Simulation summary

formula, symmetry, method, result
HfO₆RhSr₂, C2/m, r2SCAN meta-GGA, Rh spin moment magnitude (with SOC) 0.49 Bohr magnetons; total spin magnetic moment with spin-orbit coupling 0.98 μB per formula unit
AuBa₂GaN, P2₁/m, r2SCAN+rVV10, Fermi-level DOS projected onto Ba 5d orbitals (per eV per Ba atom) 0.41; Fermi-level DOS projected onto Au 5d orbitals (per eV per Au atom) 0.049; Fermi-level DOS projected onto Ga 4s orbitals (per eV per Ga atom) 0.068; Fermi-level DOS projected onto Ga 4p orbitals (per eV per Ga atom) 0.39; Fermi-level DOS projected onto N 2p orbitals (per eV per N atom) 0.24
BaPdSbSn, Cmcm, r2SCAN+rVV10, modulus of rigidity 26.2 GPa; E 68.8 GPa; Poisson's coefficient ν 0.31; ρ 7.26 g/cm3; bulk modulus 60.3 GPa; universal anisotropy factor AU 0.17
La₃N₃Pd₂Si₂, I4/mmm, r2SCAN meta-GGA, number of electrons in occupied 3p states per Si atom 2.3; occupied Si 3p band center relative to the Fermi level -4.23 eV; number of electrons in occupied 2p states per N atom 4.0; occupied N 2p band center relative to the Fermi level -3.37 eV
Ir₄Nb₃W, Pmmm, r2SCAN meta-GGA, Re εr at 633 nm wavelength 12; imaginary permittivity ε″ at 633 nm 24
InMgPd₄Sc₂, P4/mmm, r2SCAN meta-GGA, modulus of rigidity 38.6 GPa; E 105 GPa; Poisson's coefficient ν 0.36; ρ 7.93 g/cm3; bulk modulus 122 GPa; universal anisotropy factor AU 1.2
CuHf₂Ir, P2₁/m, r2SCAN meta-GGA, spectral extent of optical hyperbolicity 0.00 eV; average imaginary part of the interband relative permittivity (800–2500 nm) 43
HgNpO₆Sc, P312, HSE06 hybrid DFT, computed VBM–CBM gap 2.6 eV
C3H6CdO6, C2/c, r2SCAN+rVV10, hole DOS effective mass 9.0 m_0; effective density of states in the valence band at 300 K 6.8e+20 per cm³; energy spacing of the two uppermost valence bands 0.00 eV
Ag₂Ge₄La₃Rh₂, Immm, r2SCAN meta-GGA, unscreened Drude plasma energy 3.10 eV; unscreened plasma energy (minimum over polarisation directions) 2.93 eV; lowest plasmon frequency 12.94 eV; solar absorptivity of the opaque material 50 %; daylight transmittance of a 10 nm film 31 %; spectral extent of optical hyperbolicity 0.00 eV
CoY₂Zn, P4/mmm, r2SCAN meta-GGA, interband ε2 at 3 eV 13; interband ε2 at 5 eV 7.7
Fe₂Mn₃, R3̄m, r2SCAN meta-GGA, formation enthalpy 0.2 eV per atom